Computed values

When Co2AlSi in P4/mmm is calculated with r2SCAN, the a is 3.930 angstrom, the lattice constant c is 2.801 angstrom, the crystallographic density D_x is 6.636 g/cm^3 and the mean nearest-neighbour distance is 2.413 angstrom. When half-Heusler PtSnZr is calculated with r2SCAN, the a is 6.380 angstrom, the crystallographic density D_x is 10.36 g/cm^3, the mean nearest-neighbour distance is 2.763 angstrom, the minimum first-shell coordination distance d_min of Zr is 2.763 angstrom and the maximum first-shell bond length around zirconium is 2.763 angstrom. When ordered Mg0.4Zn0.6S in #160 is calculated with r2SCAN, the a is 3.881 angstrom, the lattice constant c is 47.79 angstrom, the crystallographic density D_x is 3.237 g/cm^3 and the mean nearest-neighbour distance is 2.361 angstrom. When AlAsIn3N2P in #1 is calculated with HSE06, the a is 5.325 angstrom, the b is 5.445 angstrom, the lattice constant c is 6.365 angstrom, the crystallographic density D_x is 5.560 g/cm^3, the mean nearest-neighbour distance is 2.143 angstrom and the minimum first-shell coordination distance d_min of In is 2.201 angstrom.